DFT results

amorphous Si2N2O with 1.7 NH2, 3.4 OH and 3.4 NH per nm², reaction NH2* + H2S → SH* + NH3 (surface group's replacement), calculated in a cell of 1.18 square nanometers by rev-vdW-DF2//r²SCAN+rVV10 (remark: not checked against measurements; a higher saddle may lie on the way; its edge-sharing tetrahedra may be unusually reactive; one patch of a glass that a learned potential made; the by-product is still bonded) -> reverse barrier height measured from the adsorbed product state 0.19 eV
unsaturated bond on a Ge atom bonded to three O atoms, close to the interface of GeO<sub>2</sub> on Ge(001), 3.7 Å into the amorphous GeO2 from interface 2, total charge 0, reaction: Ge-H + HCl → Ge-Cl + H2 by r²SCAN (remark: one path at one site in one model; an end point may not be fully relaxed; not checked against measurements) -> back-reaction barrier, E<sub>b</sub>,rev 2.01 eV